Computed values

ordered Hf$_{0.75}$Ti$_{0.25}$H$_2$ (space group I4/mmm, tetragonal) was studied in TPSS (remark: doubtful: it includes the strain energy of another functional's geometry), where its enthalpy of mixing ΔH$_{mix}$ from the I4/mmm end members TiH$_2$ and HfH$_2$ equals 1.902 meV/atom. ordered Hf$_{0.5}$Ti$_{0.5}$H$_2$ (space group P4/mmm, tetragonal) was studied in TPSS (remark: doubtful: it includes the strain energy of another functional's geometry), where its enthalpy of mixing ΔH$_{mix}$ from the I4/mmm end members TiH$_2$ and HfH$_2$ equals -1.028 meV/atom.